Calculated properties

ordered Sn$_{0.25}$Si$_{0.75}$O$_{2}$ (P2/m), +1.6% (001) biaxial strain, out-of-plane dimension fixed
functional: DFT (PBEsol)
hole mass (harmonic mean over directions): 1.311 m_e
mean in-plane stress, positive in tension: 9.390 GPa

ordered Sn$_{0.5}$Si$_{0.5}$O$_{2}$ (P2)
functional: DFT (PBEsol)
mean electron effective mass: 0.46 electron masses

PtSe (P4$_{2}$/mmc)
functional: DFT (r2SCAN)
lattice constant a: 3.669 Å
lattice constant c: 6.433 Å
density: 10.51 g/cm³
mean distance to the nearest neighbour: 2.440 Å

ordered Ge$_{0.75}$Sn$_{0.25}$ (P2$_{1}$/m)
functional: DFT (PBEsol)
volume: 25.7 Å³ per atom

CdZn$_{3}$Se$_{3}$Te (Cm), -1.2% [010] uniaxial strain
functional: MACE-MPA-0 (machine-learned potential)
volume: 26.7 Å³ per atom

ordered W$_{0.5}$Mo$_{0.5}$O$_{3}$ (Pmm2), -1% (010) biaxial strain
functional: DFT (PBEsol)
lattice constant a: 3.732 Å
lattice constant b: 7.524 Å
lattice constant c: 3.905 Å
density: 5.691 g/cm³
mean distance to the nearest neighbour: 1.817 Å
shortest distance from Mo to its first shell of neighbours: 1.722 Å

Zr$_{3}$GeO$_{8}$ (P-4m2)
functional: MACE-MPA-0+D3(BJ) (machine-learned potential)
lowest optical phonon at the zone centre (negative if imaginary): -151.6 cm⁻¹

CdTe, under uniaxial strain of -4.5% in the [111] direction, other dimensions fixed
functional: HSE06@PBE
calculated smallest direct gap: 1.238 eV
lab value: unstrained CdTe (F-43m): band gap 1.4 eV (298 K, direct)